First-principles data

| Formula | Space group | Functional | Result |
|---|---|---|---|
| KNi(N2HS2)(CN)2 | P21/c | r²SCAN+rVV10 shifted to the HSE06 gap | refractive index at long wavelengths 1.96; electronic permittivity 3.86; refractive index at 589 nm 2.16; birefringence at long wavelengths 0.545; birefringence at 589 nm 0.843; onset of direct absorption at 1 per μm 2.47 eV |
| SbCl₄F | I4̄ | r²SCAN+rVV10 shifted to the HSE06 gap | refractive index at long wavelengths 1.77; electronic permittivity 3.14; refractive index at 589 nm 1.82; birefringence at long wavelengths 0.108; birefringence at 589 nm 0.130; Abbe number 17 |
| C₁₂H₁₀N₂S₂ | P2₁ | r²SCAN+rVV10 shifted to the HSE06 gap | refractive index at long wavelengths 1.87; electronic permittivity 3.48; refractive index at 589 nm 1.94; birefringence at long wavelengths 0.126; birefringence at 589 nm 0.166; Abbe number 15 |
| BaCaZnP₂ | Cmc2₁ | r²SCAN+rVV10 shifted to the HSE06 gap | refractive index at long wavelengths 2.89; electronic permittivity 8.36; refractive index at 589 nm 3.35; birefringence at long wavelengths 0.221; birefringence at 589 nm 0.198; onset of direct absorption at 1 per μm 1.39 eV |